Simulation summary

formula & symmetry & theory & magnetic moment [μB per atom] \\
\hline
BBiNi2O10P2 & P2_1/m & r²SCAN+U & 0.00 \\
BiBr5Ca4 & Cmmm & r²SCAN+rVV10 & 0.00 \\
Pd4SSe3 & P4_2/nmc & DFT (r2SCAN) & 0.00 \\
CsLi3Te2 & P-3m1 & DFT (r2SCAN) & 0.00 \\